HSE06 on r2SCAN geometries predicts that an In atom (bonded to 5 O; 3.77 Å from the defect) at an O vacancy holding one H (charge +1; as H on metal; the missing O was bonded to 1 In and 3 Zn; nearest metals Zn at 1.9 Å, In at 1.9 Å, Zn at 2.0 Å, Zn at 3.1 Å and Zn at 3.2 Å) in amorphous InGaZnO4 of low density (4.75 g/cm³) (remark: such values missed their lab check, which had only other elements; a learned potential made the glass) has a QCC C_Q for In-115 of -97 MHz.